DFT results

[r2SCAN meta-GGA] hexagonal WRu₃Co₂ (space group P-6m2): net moment = 0.6 μB per atom
[WC] LiTlMoF6 (space group P312): net moment = 0.2 μB per atom